Simulation summary

With vdW-DF-C09, we obtain for Ga2TeSe [P-6m2] (P-6m2 order with 5% unlike pairs) (remark: doubtful: it includes the strain energy of another functional's geometry) a relative energy taking the P6̄m2 atomic ordering with 30% unlike-species pairs as zero of -0.156 meV atom⁻¹.
Calculations on NbSSe [P6̄m2] (P-6m2 order with 5% unlike pairs) with PBE+D3(BJ) yield a relative energy taking the P6̄m2 atomic ordering with 30% unlike-species pairs as zero of -2.047 meV atom⁻¹.